1. Si(111), with one H on each top Si atom, etch step (*Si)SiH2(OH) + HCl(g) → *SiH + SiH2Cl(OH)(g) (HCl breaking the last Si-Si back bond), 1.15 nm² cell: transition-state theory on r2SCAN+rVV10 (remark: this method missed its lab check on barriers) log10 of the rate of crossing the barrier in s⁻¹ (from the gas at 1 Torr, per free site, 25 °C) -15.9, log10 of the rate of crossing the barrier in s⁻¹ (from the gas at 1 Torr, per free site, 250 °C) -8.2, log10 of the rate of crossing the barrier in s⁻¹ (from the gas at 1 Torr, per free site, 600 °C) -3.9, log10 of the rate constant of crossing the barrier in s⁻¹ (from the adsorbed state, 25 °C) -11.0, log10 of the rate constant of crossing the barrier in s⁻¹ (from the adsorbed state, 250 °C) -1.3, log10 of the rate constant of crossing the barrier in s⁻¹ (from the adsorbed state, 600 °C) 3.8
2. hydroxylated (101) face of α-cristobalite (SiO2) bearing 4.9 Q³ silanols per nm², etch step (*O)3Si(CF3) + HCl(g) → (*O)3SiCl + CHF3(g) (HCl replacing CF3), simulation box with 1.63 nm² in-plane area: transition-state theory on r2SCAN+rVV10 (remark: this method missed its lab check on barriers) log10 of the rate of crossing the barrier in s⁻¹ (from the gas at 1 Torr, per free site, 25 °C) -34.7, log10 of the rate of crossing the barrier in s⁻¹ (from the gas at 1 Torr, per free site, 250 °C) -18.5, log10 of the rate of crossing the barrier in s⁻¹ (from the gas at 1 Torr, per free site, 600 °C) -9.8, log10 of the rate constant of crossing the barrier in s⁻¹ (from the adsorbed state, 25 °C) -29.3, log10 of the rate constant of crossing the barrier in s⁻¹ (from the adsorbed state, 250 °C) -11.4, log10 of the rate constant of crossing the barrier in s⁻¹ (from the adsorbed state, 600 °C) -1.9